Computed values

| Crystal | Case | Theory | Remark | Result |
|---|---|---|---|---|
| bare Co(0001) | F atom (bonded to W) of intact adsorbed WF6, coverage 1.19 per nm² | r²SCAN ΔSCF on r²SCAN+rVV10 geometries | its lab check passed, but had no case like this; partly dissociated, with a bond stretched by over 18% | F 1s BE (vs. EF, one-point calibration to experiment) 683.67 eV |
| GaAs(110) (clean surface) | F atom (bonded to As of the surface) of reacted XeF2 (split into Xe (with no bond to the surface), F (on Ga) and F (on As)), coverage = 0.74/nm2 | HSE06 ΔSCF on r²SCAN+rVV10 geometries | its lab check passed, but had no case like this; other products may be lower | F 1s binding energy (referenced to the vacuum level of the adsorbate-free surface, calibrated to one measured line) 689.29 eV |
| clean (0001) surface of β-Si3N4 | F atom (in F2S; bonded to S; F-S 1.54 Å) of reacted SF6 (split into F2S (on N) and 4 × F (on Si)), coverage = 0.67/nm2 | HSE06 ΔSCF on r²SCAN+rVV10 geometries | its lab check passed, but had no case like this; the surface is metastable, as it has a lower form; other products may be lower | F 1s binding energy (referenced to the vacuum level of the adsorbate-free surface, calibrated to one measured line) 693.61 eV |
| bare monoclinic HfO2(001) | F atom (bonded to Hf of the surface) of reacted F2 (split into 2 × F (on Hf)), coverage 0.95 per nm² | PBEsol ΔSCF on r²SCAN+rVV10 geometries | its lab check passed, but had no case like this; the surface is metastable, as it has a lower form; other products may be lower | F 1s binding energy (referenced to the vacuum level of the adsorbate-free surface, calibrated to one measured line) 689.92 eV |
| clean Al(111) surface | F atom (bonded to 2 Al of the surface; one of 2 alike) of reacted ClF3 (split into Cl (on Al) and 3 × F (on Al)), coverage = 0.91/nm2 | r²SCAN ΔSCF on r²SCAN+rVV10 geometries | its lab check passed, but had no case like this; other products may be lower | F 1s BE (vs. EF, one-point calibration to experiment) 685.60 eV |
| Si0.5Ge0.5(100)-(2×1), with one Cl on each dimer atom | F atom (bonded to Si of the surface; one of 3 alike) of reacted ClF3 (split into Cl (on Si) and 3 × F (on Si)), coverage 0.82 per nm² | PBEsol ΔSCF on r²SCAN+rVV10 geometries | one random arrangement of the alloy; other products may be lower | F 1s binding energy (referenced to the vacuum level of the adsorbate-free surface, calibrated to one measured line) 691.75 eV |
| bare m-ZrO2(-111) surface | F atom (bonded to S, and to Zr of the surface) of intact adsorbed SF6, coverage = 0.75/nm2 | r²SCAN ΔSCF on r²SCAN+rVV10 geometries | its lab check passed, but had no case like this; less sure, as electrons probably drifted into a level that the hole pulls down | F 1s binding energy (referenced to the vacuum level of the adsorbate-free surface, calibrated to one measured line) 694.07 eV |
| fluorinated wurtzite ZnO(10-10) with 11.9 F per nm² | surface F atom (bonded to Zn, and to Ga of the adsorbate; 0.3 Å below the adsorbate-free surface's top heavy atom) beside reacted GaMe3 (split into C2H6Ga (on F and O) and CH3 (on Zn)), coverage = 0.75/nm2 | PBEsol ΔSCF on r²SCAN+rVV10 geometries | its lab check passed, but had no case like this; the surface is metastable, as it has a lower form; other products may be lower | F 1s binding energy (referenced to the vacuum level of the adsorbate-free surface, calibrated to one measured line) 691.17 eV |